Simulation summary

Task: estimate the PBEsol result for rock-salt ScN (Fm-3m) (+2.4% uniaxial strain along [110], other dimensions held).
Answer: mean NN distance 2.233 Å, shortest bond length from N to its first coordination sphere 2.233 Å and largest N–ligand distance in the first coordination shell 2.260 Å

Task: estimate the PBEsol result for Al1 In1 Si1 (F-43m) (keeping the LiAlSi lattice).
Answer: mean NN distance 2.554 Å and avg. NN distance at the In site (4 neighbors) 2.554 Å

Task: estimate the PBEsol result for Ag2 Sn1 Y1 (Fm-3m) (keeping the YPd2Sn lattice).
Answer: mean NN distance 2.899 Å and avg. NN distance at the Ag site (8 neighbors) 2.899 Å

Q: What does PBEsol give for rock salt lithium iodide (uniaxial [001] strain of +2%, laterally clamped)?
A: The mean NN distance is 2.950 Å, the shortest bond length from I to its first coordination sphere is 2.950 Å and the largest I–ligand distance in the first coordination shell is 3.009 Å.